| Crystal | System | Method | Remark | C_Q(⁷¹Ga) [MHz] |
|---|---|---|---|---|
| InGaZnO₄ (amorphous, quench rate = 3 K/ps) | Ga atom (bonded to 4 O; to 5 O without the defect; 2.70 Å from the defect) at an O vacancy (charge +2; the missing O was bonded to 1 In, 1 Ga and 2 Zn; nearest metals Zn at 1.8 Å, Zn at 1.8 Å, Ga at 2.7 Å, In at 3.0 Å and Zn at 3.0 Å) | HSE06 on r2SCAN geometries | such values missed their lab check; a learned potential made the glass; includes a lasting rearrangement of the glass | 16.8 |